{"compound": "tetragonal TiWN2", "space_group": "No. 123", "method": "DFT-r2SCAN", "W d partial DOS at the Fermi energy [per eV per W atom]": 0.94}